Calculated properties

1. reaction [SnF2(H2O)](aq) ⇌ [SnF2(OH)]⁻(aq) + H⁺(aq): PBE0-D3(BJ)/SMD//B3LYP-D4 with 12 explicit outer waters (remark: the same calculation in ωB97M-V/SMD missed its lab check; the method's mean absolute error on like measurements is 2.2 log units) pKa at 25 °C 4.4